First-principles data

| formula | symmetry | case | method | largest lasting moment of a d shell in the paramagnet [μB] | largest instantaneous moment of a d shell [μB] | mass enhancement of the quasiparticles |
|---|---|---|---|---|---|---|
| Ni2AuSn4 | R-3m, #166 | (11-20) biaxial strain, ε_∥ = +3.6%, ε_⊥ = 0 | PBEsol+DMFT | 0.044 | 0.967 | 1.146 |